First-principles data

formula	space group	system	theory	lowest optical phonon at the zone centre (negative if imaginary) [cm⁻¹]
CdAt2	R-3m	at 2 GPa	r2SCAN+D3(BJ)	44.37
In3AlAs3Sb	R3m, #160	-	MACE-MPA-0 (machine-learned potential)	32.67